Computed values

O-deficient site (V_O) with added S close to the a-HfO$_2$/a-In$_2$O$_3$ interface, 2.0 Å into the a-HfO$_2$ from interface 1 by HSE06 (remark: one site in one model; shallow levels aren't counted; includes a wider rearrangement of the stack) -> stable charge with the Fermi level at the VBM of amorphous In2O3 4 e, stable charge with the Fermi level at the CBM of amorphous In2O3 2 e